Relaxed structures from a DFT study of these cases:
- H2O adsorbed on a full inhibitor layer of 1-hexyne (bound by BuCCH + OH* → C6H9* + H2O; 5.0 per nm²) on amorphous HfO2 with 6.7 OH per nm²
- the reaction C6H9* + H2O → BuCCH + OH* at a full inhibitor layer of 1-hexyne (bound by BuCCH + OH* → C6H9* + H2O; 5.0 per nm²) on amorphous HfO2 with 6.7 OH per nm²

They can include metastable forms and reference structures, such as a clean host or a free molecule. Learned potentials proposed many of the starting structures, and made any amorphous part.

A slab (C36H64Hf28O58), relaxed in r2SCAN+rVV10 with the first 49 atoms held:
186
Lattice="11.0452 0 0 -0.3012 10.8186 0 0 0 35" pbc="T T F"
H 3.936 6.808 6
O 4.147 7.473 6.655
H 0.503 1.544 7.021
H 2.618 3.776 7.005
O 1.034 0.885 7.479
O 1.971 3.436 7.627
H 6.892 8.544 7.691
O 1.544 9.102 7.869
O 9.528 8.735 8.066
Hf 3.057 7.979 8.209
H 4.377 10.627 8.22
O 2.018 6.307 8.3
O 4.565 9.685 8.311
O 6.901 8.257 8.61
Hf -0.088 9.996 8.559
O 10.165 4.413 8.75
Hf 2.333 1.742 8.914
O 4.261 1.958 8.916
Hf 1.026 4.792 8.981
H 6.879 6.044 8.958
O 9.872 0.572 9.287
O 6.962 5.309 9.578
O 7.571 2.533 9.751
Hf 8.725 8.243 9.782
O 1.72 0.124 9.932
Hf 5.617 9.168 10.042
O 1.548 3.061 10.13
Hf 8.717 4.309 10.109
O 3.958 7.954 10.117
Hf 5.618 2.347 10.356
O 9.403 6.454 10.389
O 10.53 9.066 10.431
O 5.564 0.263 10.567
Hf 8.797 1.012 10.78
O 7.66 9.826 10.836
O 0.983 5.385 10.872
O 5.046 4.194 10.951
O 6.887 7.56 10.973
O 9.74 2.813 11.216
Hf 6.206 5.764 11.69
O 1.466 8.172 11.661
Hf 0.733 10.249 11.7
Hf -0.152 6.857 11.828
Hf 0.517 3.438 11.92
O 7.726 4.499 11.956
O 4.279 2.079 12.061
O 6.846 1.814 12.203
Hf 3.387 7.977 12.179
O 5.192 9.052 12.168
O 9.976 0.188 12.253
O 1.01 1.503 12.345
O 4.183 6.128 12.371
Hf 5.169 0.298 12.644
O 10.286 5.037 12.603
O 2.795 10.166 12.561
Hf 7.385 8.696 12.746
Hf 4.054 3.938 12.816
O 9.409 8.109 12.764
O 2.088 4.047 13.188
O 6.787 6.882 13.444
O 6.691 10.467 13.486
Hf 7.477 3.175 13.585
O 5.793 4.328 13.637
O 0.426 9.923 13.71
O 0.388 6.869 13.921
Hf 10.791 1.08 13.981
O 8.862 1.761 14.242
O -0.032 3.159 14.227
O 3.021 8.068 14.28
O 4.435 0.102 14.558
Hf 10.206 5.159 14.589
Hf 10.122 8.619 14.726
O 8.257 4.728 14.819
O 7.969 8.8 14.834
Hf 2.215 10.102 14.751
O 3.882 2.825 14.866
O 6.531 1.913 15.007
H 4.644 7.932 14.957
Hf 7.923 0.164 15.133
O 1.597 1.219 15.057
Hf 1.89 3.364 15.142
H 5.761 4.866 15.145
O 3.178 5.242 15.379
Hf 7.386 6.716 15.404
Hf 1.842 6.821 15.428
O 9.637 10.566 15.399
O 5.447 8.034 15.52
O 9.442 6.852 15.571
O 0.726 5.048 15.842
O 0.905 8.647 15.814
Hf 4.893 1.486 15.954
O 5.885 5.324 16.039
H 5.118 8.085 16.428
O 6.612 0.085 16.723
H 9.743 2.479 16.674
C 3.061 10.475 16.901
Hf 4.188 4.908 17.129
H 6.214 10.049 17.169
H 0.316 0.978 17.341
H 8.517 3.577 17.286
C 2.569 3.294 17.443
C 3.04 6.851 17.525
C 7.224 7.515 17.52
C 9.178 2.756 17.569
C 5.393 2.915 17.71
H 8.536 1.906 17.834
C 1.789 2.397 17.757
C 2.066 7.44 17.995
C 3.628 10.602 17.984
C 0.849 1.389 18.206
H 0.923 9.131 18.347
H 10.78 3.929 18.405
H 1.417 0.552 18.619
H 0.063 7.622 18.571
C 10.102 3.128 18.721
C 7.107 7.956 18.657
C 1.027 8.117 18.745
C 5.922 3.144 18.796
H 5.525 0.269 19.239
C 10.916 1.953 19.244
C 4.195 5.316 19.34
C 4.215 10.666 19.311
H 10.242 1.142 19.546
H 9.515 3.53 19.546
H 7.962 4.84 19.54
H 4.333 9.636 19.675
H 3.613 1.696 19.944
H 7.205 10.524 19.87
C 7.046 8.37 20.047
H 8.745 9.697 19.967
H 0.435 2.256 20.133
H 7.284 2.427 20.139
C 6.572 3.264 20.084
C 1.366 8.133 20.241
C 3.7 0.668 20.313
H 2.683 0.265 20.374
C 7.323 4.569 20.385
H 6.002 8.401 20.383
H 2.345 8.607 20.374
C 7.728 9.704 20.373
H 6.591 5.372 20.481
C 4.038 5.457 20.548
H 1.479 7.103 20.596
H 7.521 7.589 20.651
H 0.212 9.89 20.696
H 5.826 3.099 20.872
H 10.394 8.383 20.938
C 0.324 8.864 21.072
H 9.59 5.96 21.185
H 5.362 0.999 21.638
H 8.827 3.564 21.552
C 4.324 0.653 21.7
C 8.145 4.415 21.661
H 9.723 0.52 21.894
H 8.137 1.285 21.858
C 7.763 9.939 21.878
C 3.887 5.632 21.983
C 8.954 5.653 22.021
H 3.982 7.786 21.962
H 4.075 10.437 22.061
C 8.699 0.445 22.27
H 3.479 2.543 22.323
H 2.823 5.568 22.251
H 8.304 6.495 22.272
H 5.52 7.006 22.284
H 6.741 9.888 22.271
H 8.309 9.114 22.351
H 7.476 4.156 22.491
H 4.377 4.809 22.523
C 4.449 6.959 22.509
C 0.687 8.89 22.55
C 3.545 1.514 22.684
H 1.662 9.362 22.706
H 2.523 1.143 22.8
H 9.6 5.47 22.883
H 0.746 7.874 22.952
H -0.049 9.441 23.14
H 8.731 0.572 23.355
H 4.01 1.528 23.672
C 4.229 7.135 24.005
H 4.344 9.301 24.055
H 3.155 7.097 24.218
H 5.886 8.494 24.337
H 4.678 6.288 24.536
C 4.813 8.438 24.535
H 4.665 8.537 25.611

A slab (C36H64Hf28O58), relaxed in r2SCAN+rVV10 with the first 49 atoms held:
186
Lattice="11.0452 0 0 -0.3012 10.8186 0 0 0 35" pbc="T T F"
H 3.936 6.808 6
O 4.147 7.473 6.655
H 0.503 1.544 7.021
H 2.618 3.776 7.005
O 1.034 0.885 7.479
O 1.971 3.436 7.627
H 6.892 8.544 7.691
O 1.544 9.102 7.869
O 9.528 8.735 8.066
Hf 3.057 7.979 8.209
H 4.377 10.627 8.22
O 2.018 6.307 8.3
O 4.565 9.685 8.311
O 6.901 8.257 8.61
Hf -0.088 9.996 8.559
O 10.165 4.413 8.75
Hf 2.333 1.742 8.914
O 4.261 1.958 8.916
Hf 1.026 4.792 8.981
H 6.879 6.044 8.958
O 9.872 0.572 9.287
O 6.962 5.309 9.578
O 7.571 2.533 9.751
Hf 8.725 8.243 9.782
O 1.72 0.124 9.932
Hf 5.617 9.168 10.042
O 1.548 3.061 10.13
Hf 8.717 4.309 10.109
O 3.958 7.954 10.117
Hf 5.618 2.347 10.356
O 9.403 6.454 10.389
O 10.53 9.066 10.431
O 5.564 0.263 10.567
Hf 8.797 1.012 10.78
O 7.66 9.826 10.836
O 0.983 5.385 10.872
O 5.046 4.194 10.951
O 6.887 7.56 10.973
O 9.74 2.813 11.216
Hf 6.206 5.764 11.69
O 1.466 8.172 11.661
Hf 0.733 10.249 11.7
Hf -0.152 6.857 11.828
Hf 0.517 3.438 11.92
O 7.726 4.499 11.956
O 4.279 2.079 12.061
O 6.846 1.814 12.203
Hf 3.387 7.977 12.179
O 5.192 9.052 12.168
O 9.972 0.185 12.253
O 1.007 1.498 12.339
O 4.175 6.122 12.362
Hf 5.165 0.297 12.64
O 10.285 5.038 12.596
O 2.797 10.17 12.561
Hf 4.051 3.948 12.807
O 9.406 8.105 12.77
Hf 7.382 8.687 12.751
O 2.09 4.016 13.18
O 6.758 6.887 13.454
O 6.69 10.461 13.49
Hf 7.48 3.168 13.586
O 5.792 4.315 13.627
O 0.427 9.924 13.707
O 0.401 6.866 13.91
Hf 10.79 1.08 13.977
O 8.861 1.759 14.238
O -0.036 3.159 14.214
O 3.044 8.083 14.284
O 4.439 0.113 14.557
Hf 10.216 5.159 14.581
Hf 10.128 8.62 14.728
O 8.262 4.737 14.8
Hf 2.214 10.106 14.751
O 3.895 2.829 14.94
O 7.96 8.787 14.851
O 6.544 1.913 15.037
H 4.695 7.987 15.047
Hf 7.921 0.164 15.13
O 1.59 1.222 15.054
Hf 1.888 3.358 15.143
H 5.769 4.859 15.067
O 3.184 5.244 15.298
Hf 7.409 6.701 15.419
Hf 1.859 6.814 15.412
O 9.633 10.561 15.394
O 9.464 6.85 15.562
O 5.454 8.025 15.675
O 0.737 5.044 15.828
O 0.919 8.652 15.802
Hf 4.904 1.45 15.984
O 5.89 5.293 15.98
H 5.059 7.856 16.544
H 9.93 2.693 16.588
O 6.585 0.021 16.704
C 3.054 10.489 16.901
Hf 4.21 4.845 17.049
H 6.083 9.936 16.982
H 8.542 3.63 17.134
C 9.253 2.858 17.43
C 2.509 3.319 17.444
H 0.277 0.995 17.451
C 3.014 6.762 17.518
H 8.682 1.931 17.57
C 7.338 7.256 17.597
C 1.727 2.445 17.809
C 5.33 2.898 17.763
C 2.045 7.371 17.975
C 3.599 10.391 17.997
C 0.783 1.464 18.304
H 0.022 7.696 18.42
H 1.03 9.126 18.364
H 10.7 4.061 18.462
C 6.01 2.48 18.695
C 10.017 3.235 18.692
C 1.01 8.083 18.699
H 1.343 0.658 18.786
C 7.415 7.273 18.819
C 4.39 5.329 19.223
C 10.811 2.074 19.283
C 4.17 10.194 19.316
H 5.246 10.403 19.28
H 9.322 3.613 19.449
H 7.823 1.856 19.539
H 10.128 1.271 19.59
H 4.087 9.125 19.558
C 6.802 2.108 19.846
H 3.932 1.289 20.151
H 0.296 2.407 20.182
C 1.218 7.986 20.216
H 6.39 1.21 20.317
C 7.546 7.234 20.262
H 2.724 0.041 20.393
C 3.803 0.23 20.402
H 7.215 4.152 20.399
C 4.112 5.442 20.412
H 8.145 9.304 20.421
H 8.504 6.757 20.518
H 1.093 6.945 20.529
H 2.252 8.253 20.459
H 0.34 9.91 20.612
H 6.759 6.586 20.669
H 10.274 8.57 20.774
H 6.469 9.008 20.845
C 6.832 3.247 20.878
C 7.483 8.605 20.946
C 0.257 8.881 20.984
H 5.805 3.484 21.171
H 5.441 0.01 21.782
H 8.696 2.67 21.785
C 3.733 5.579 21.807
C 4.046 10.756 21.793
H 2.674 5.867 21.865
H 4.609 7.54 21.993
C 7.667 2.889 22.097
H 3.821 9.716 22.056
H 3.806 4.613 22.325
C 7.87 8.525 22.417
H 7.281 1.965 22.544
H 8.863 8.069 22.499
C 0.521 8.855 22.483
H 4.062 1.912 22.631
C 4.563 6.614 22.576
H 8.545 10.578 22.597
H 8.039 4.936 22.709
H 5.593 6.253 22.656
H 1.538 9.191 22.703
C 3.786 0.877 22.849
H 2.694 0.828 22.879
H 0.418 7.842 22.882
H 7.184 7.848 22.934
H -0.169 9.501 23.03
C 7.664 4.002 23.136
C 7.875 9.88 23.107
H 6.877 10.326 23.106
H 6.649 4.19 23.498
H 4.159 0.632 23.846
H 2.985 7.293 23.86
H 8.285 3.753 23.998
C 4.002 6.9 23.962
H 8.199 9.803 24.147
H 4.979 8.821 24.206
H 3.91 5.959 24.518
C 4.857 7.882 24.752
H 5.855 7.476 24.933
H 4.412 8.114 25.722

A slab (C36H62Hf28O57), relaxed in r2SCAN+rVV10 with the first 49 atoms held:
183
Lattice="11.0452 0 0 -0.3012 10.8186 0 0 0 35" pbc="T T F"
H 3.936 6.808 6
O 4.147 7.473 6.655
H 0.503 1.544 7.021
H 2.618 3.776 7.005
O 1.034 0.885 7.479
O 1.971 3.436 7.627
H 6.892 8.544 7.691
O 1.544 9.102 7.869
O 9.528 8.735 8.066
Hf 3.057 7.979 8.209
H 4.377 10.627 8.22
O 2.018 6.307 8.3
O 4.565 9.685 8.311
O 6.901 8.257 8.61
Hf -0.088 9.996 8.559
O 10.165 4.413 8.75
Hf 2.333 1.742 8.914
O 4.261 1.958 8.916
Hf 1.026 4.792 8.981
H 6.879 6.044 8.958
O 9.872 0.572 9.287
O 6.962 5.309 9.578
O 7.571 2.533 9.751
Hf 8.725 8.243 9.782
O 1.72 0.124 9.932
Hf 5.617 9.168 10.042
O 1.548 3.061 10.13
Hf 8.717 4.309 10.109
O 3.958 7.954 10.117
Hf 5.618 2.347 10.356
O 9.403 6.454 10.389
O 10.53 9.066 10.431
O 5.564 0.263 10.567
Hf 8.797 1.012 10.78
O 7.66 9.826 10.836
O 0.983 5.385 10.872
O 5.046 4.194 10.951
O 6.887 7.56 10.973
O 9.74 2.813 11.216
Hf 6.206 5.764 11.69
O 1.466 8.172 11.661
Hf 0.733 10.249 11.7
Hf -0.152 6.857 11.828
Hf 0.517 3.438 11.92
O 7.726 4.499 11.956
O 4.279 2.079 12.061
O 6.846 1.814 12.203
Hf 3.387 7.977 12.179
O 5.192 9.052 12.168
O 9.967 0.182 12.256
O 1.003 1.495 12.34
O 4.181 6.123 12.355
O 2.801 10.182 12.548
Hf 5.15 0.294 12.638
O 10.284 5.037 12.59
Hf 7.376 8.7 12.744
Hf 4.05 3.947 12.812
O 9.399 8.1 12.781
O 2.088 4.024 13.173
O 6.749 6.896 13.47
O 6.689 10.468 13.487
Hf 7.477 3.163 13.584
O 5.8 4.327 13.623
O 0.429 9.924 13.709
O 0.392 6.861 13.915
Hf 10.791 1.079 13.98
O -0.035 3.16 14.198
O 8.861 1.764 14.251
O 2.976 8.099 14.255
O 4.442 0.111 14.559
Hf 10.243 5.15 14.576
Hf 10.139 8.623 14.734
Hf 2.227 10.079 14.747
O 8.282 4.733 14.805
O 7.923 8.769 14.847
O 3.892 2.817 14.88
O 6.537 1.909 15.034
H 5.736 4.966 15.007
Hf 7.908 0.167 15.132
O 1.575 1.231 15.06
Hf 1.896 3.351 15.132
O 3.198 5.255 15.277
Hf 7.475 6.691 15.364
Hf 1.874 6.824 15.413
O 9.616 10.548 15.387
O 9.494 6.846 15.6
O 0.753 5.026 15.821
O 0.903 8.657 15.811
O 5.855 5.443 15.903
Hf 4.883 1.467 15.975
H 10.017 2.659 16.574
O 6.565 0.006 16.693
C 3.042 10.51 16.897
Hf 4.223 4.936 17.035
H 8.602 3.572 17.087
H 6.119 9.937 17.056
C 9.331 2.827 17.408
C 2.584 3.339 17.425
C 7 7.543 17.376
H 0.364 1.003 17.477
H 8.785 1.888 17.567
C 2.873 6.714 17.554
C 5.394 2.993 17.689
C 1.806 2.467 17.807
C 1.941 7.38 18.004
C 3.588 10.42 17.993
C 0.865 1.493 18.321
H 10.752 4.083 18.414
H 1.024 9.197 18.357
H -0.057 7.823 18.455
C 6.056 2.549 18.623
C 7.172 7.521 18.59
C 10.081 3.253 18.663
C 0.952 8.165 18.715
H 1.428 0.701 18.821
C 4.414 5.403 19.216
C 10.889 2.119 19.286
C 4.17 10.23 19.308
H 5.248 10.421 19.252
H 9.376 3.638 19.408
H 7.858 1.912 19.485
H 10.215 1.318 19.616
H 4.076 9.164 19.56
C 6.83 2.152 19.778
C 7.405 7.412 20.018
H 3.969 1.344 20.125
H 6.416 1.239 20.218
H 0.372 2.481 20.174
H 8.364 6.895 20.17
C 1.171 8.092 20.232
H 8.119 9.439 20.256
H 2.754 0.112 20.407
C 3.834 0.289 20.393
H 7.219 4.185 20.387
C 4.136 5.514 20.405
H 6.631 6.763 20.448
H 2.221 8.311 20.457
H 0.998 7.065 20.571
H 0.422 10.07 20.622
H 6.45 9.203 20.742
C 6.837 3.264 20.838
C 7.444 8.746 20.773
H 10.268 8.809 20.775
C 0.268 9.05 20.993
H 5.805 3.488 21.125
H 8.693 2.668 21.749
C 4.395 0.014 21.781
H 5.487 0.096 21.761
C 3.756 5.676 21.797
H 2.709 6.005 21.85
H 4.704 7.604 21.96
C 7.662 2.884 22.057
H 3.878 9.794 22.058
H 8.856 8.075 22.249
C 7.882 8.574 22.222
H 3.793 4.713 22.324
H 7.271 1.955 22.486
C 0.52 9.005 22.493
H 8.636 10.593 22.464
H 4.097 1.997 22.598
H 5.642 6.288 22.635
C 4.625 6.687 22.554
H 8.04 4.918 22.707
H 7.185 7.903 22.732
H 1.557 9.268 22.719
C 3.835 0.962 22.833
H 2.744 0.9 22.874
H 0.344 8.001 22.89
H -0.126 9.696 23.037
C 7.962 9.896 22.971
H 6.981 10.373 23.028
C 7.656 3.979 23.115
H 6.64 4.167 23.472
H 4.221 0.734 23.828
H 3.076 7.437 23.832
C 4.081 7.014 23.937
H 8.268 3.712 23.978
H 8.323 9.762 23.993
H 5.111 8.91 24.142
H 3.962 6.087 24.51
C 4.971 7.982 24.703
H 5.961 7.553 24.876
H 4.546 8.24 25.675

A slab (C30H54Hf28O58), relaxed in r2SCAN+rVV10 with the first 49 atoms held:
170
Lattice="11.0452 0 0 -0.3012 10.8186 0 0 0 35" pbc="T T F"
H 3.936 6.808 6
O 4.147 7.473 6.655
H 0.503 1.544 7.021
H 2.618 3.776 7.005
O 1.034 0.885 7.479
O 1.971 3.436 7.627
H 6.892 8.544 7.691
O 1.544 9.102 7.869
O 9.528 8.735 8.066
Hf 3.057 7.979 8.209
H 4.377 10.627 8.22
O 2.018 6.307 8.3
O 4.565 9.685 8.311
O 6.901 8.257 8.61
Hf -0.088 9.996 8.559
O 10.165 4.413 8.75
Hf 2.333 1.742 8.914
O 4.261 1.958 8.916
Hf 1.026 4.792 8.981
H 6.879 6.044 8.958
O 9.872 0.572 9.287
O 6.962 5.309 9.578
O 7.571 2.533 9.751
Hf 8.725 8.243 9.782
O 1.72 0.124 9.932
Hf 5.617 9.168 10.042
O 1.548 3.061 10.13
Hf 8.717 4.309 10.109
O 3.958 7.954 10.117
Hf 5.618 2.347 10.356
O 9.403 6.454 10.389
O 10.53 9.066 10.431
O 5.564 0.263 10.567
Hf 8.797 1.012 10.78
O 7.66 9.826 10.836
O 0.983 5.385 10.872
O 5.046 4.194 10.951
O 6.887 7.56 10.973
O 9.74 2.813 11.216
Hf 6.206 5.764 11.69
O 1.466 8.172 11.661
Hf 0.733 10.249 11.7
Hf -0.152 6.857 11.828
Hf 0.517 3.438 11.92
O 7.726 4.499 11.956
O 4.279 2.079 12.061
O 6.846 1.814 12.203
Hf 3.387 7.977 12.179
O 5.192 9.052 12.168
O 9.968 0.172 12.253
O 1 1.488 12.334
O 4.177 6.116 12.345
O 2.805 10.177 12.545
Hf 5.149 0.293 12.635
O 10.289 5.039 12.592
Hf 7.38 8.705 12.74
Hf 4.048 3.965 12.796
O 9.403 8.094 12.773
O 2.095 3.971 13.177
O 6.744 6.902 13.472
O 6.677 10.466 13.49
Hf 7.487 3.155 13.59
O 5.796 4.301 13.611
O 0.436 9.917 13.712
O 0.381 6.867 13.923
Hf 10.792 1.073 13.976
O 8.862 1.746 14.228
O -0.05 3.153 14.194
O 2.972 8.103 14.255
O 4.423 0.153 14.552
Hf 10.224 5.149 14.577
Hf 10.14 8.613 14.732
Hf 2.231 10.073 14.748
O 8.281 4.714 14.801
O 7.955 8.791 14.818
O 3.913 2.86 15.047
H 5.797 4.909 14.968
Hf 7.924 0.155 15.128
O 1.577 1.232 15.057
O 6.562 1.907 15.076
Hf 1.882 3.329 15.143
O 3.213 5.289 15.191
Hf 7.43 6.727 15.384
Hf 1.859 6.816 15.413
O 9.636 10.548 15.394
O 9.47 6.848 15.62
O 0.753 5.015 15.799
O 0.915 8.646 15.827
O 5.891 5.37 15.876
Hf 4.921 1.418 16.02
H 10.001 2.552 16.573
O 6.272 10.736 16.671
Hf 4.21 4.846 16.918
O 6.709 7.748 16.947
H 6.157 9.795 16.913
C 3.059 10.469 16.902
H 8.549 3.431 17.04
C 9.284 2.702 17.384
H 0.39 0.921 17.521
H 8.758 1.75 17.529
C 2.482 3.36 17.455
C 2.751 6.492 17.599
H 6.204 7.274 17.63
C 5.295 2.945 17.777
C 1.742 2.463 17.852
C 3.608 10.243 17.977
C 1.866 7.209 18.067
C 0.844 1.45 18.368
H 10.639 3.993 18.435
H 1.017 9.069 18.363
H -0.117 7.74 18.484
C 5.963 2.398 18.649
C 9.986 3.142 18.662
C 5.095 5.8 18.745
C 0.901 8.051 18.749
H 1.439 0.696 18.893
H 5.293 10.038 19.187
C 10.813 2.031 19.301
C 4.204 9.915 19.256
H 7.79 1.72 19.414
H 9.25 3.502 19.388
H 4.046 8.841 19.434
H 10.157 1.204 19.602
C 6.768 1.918 19.752
C 5.308 6.148 19.901
H 6.38 0.968 20.13
H 4.107 0.996 20.195
H 0.251 2.405 20.208
C 1.09 8.022 20.271
C 3.654 10.752 20.417
H 7.144 3.908 20.493
H 2.138 8.239 20.504
H 0.325 10.014 20.521
H 2.57 10.61 20.483
H 0.898 7.012 20.647
H 10.186 8.76 20.817
C 6.79 2.951 20.889
H 6.598 8.354 20.85
C 0.192 9.027 20.98
H 5.763 3.13 21.225
H 7.617 6.97 21.187
C 5.504 6.546 21.282
C 6.699 7.48 21.503
H 5.384 10.383 21.647
H 8.674 2.297 21.69
H 4.595 7.041 21.651
C 4.292 10.387 21.75
H 5.634 5.654 21.908
H 4.017 9.357 22.007
C 7.659 2.497 22.052
H 7.279 1.544 22.44
C 0.492 9.114 22.47
H 1.538 9.381 22.636
H 7.933 9.734 22.552
H 4.524 1.533 22.658
H 8.099 4.479 22.81
C 4.192 0.514 22.873
H 3.107 0.543 22.994
C 6.814 7.92 22.955
H 0.318 8.155 22.965
H 8.934 8.345 22.958
H -0.129 9.863 22.965
C 7.703 3.527 23.172
C 7.995 8.849 23.191
H 5.884 8.414 23.256
H 6.702 3.715 23.569
H 6.908 7.034 23.594
H 4.628 0.214 23.828
H 8.332 3.195 24
H 8.047 9.187 24.228
